ScFeCo (#74), ion: Co, by: vacancy, directions: 1; a learned potential (on structures that it relaxed and DFT didn't); diffusion barrier of cobalt vacancies along the easiest route, computed with a machine-learning force field (MLFF): 1.15 eV